Computed values

| crystal | space group | system | theory | result |
|---|---|---|---|---|
| gamma-CuTi-type TiAg | - | - | DFT (r2SCAN) | temperature coefficient of resistance (TCR) at 300 K 0.36 % per K; volume resistivity at 77 K 1.6 uOhm cm; resistivity of a 8 nm nanowire along the most favorable of the three axes at 300 K 18 uOhm cm; current-weighted carrier mean free path ℓ (300 K) 19 nm; transport relaxation time τ_tr (Drude model, 300 K) 24 fs; carrier thermal conductivity at 300 K according to the Wiedemann–Franz law 71 W/(m K) |
| Cu2TiTe3 | C2/m | electrons | HSE06 + SOC | (PF/τ)_max (300 K) 8.9 ×10¹⁰ W/(m K² s); (PF/τ)_max (600 K) 18 ×10¹⁰ W/(m K² s); (PF/τ)_max (900 K) 24 ×10¹⁰ W/(m K² s) |
| Gd2SiO4Te | Pbcm | - | DFT (r2SCAN) | gadolinium phonon band centre 116 cm^-1; silicon phonon band centre 574 cm^-1; oxygen phonon band centre 466 cm^-1; tellurium phonon band centre 111 cm^-1 |
| Mg₂MnSbO₆ | P1, no. 1 | - | r2SCAN+U | phonon free energy F_ph(50 K) 73 meV per atom; phonon free energy F_ph(100 K) 72 meV per atom; phonon free energy F_ph(200 K) 66 meV per atom; phonon free energy F_ph(298 K) 54 meV per atom; phonon free energy F_ph(600 K) -20 meV per atom; phonon free energy F_ph(1000 K) -172 meV per atom |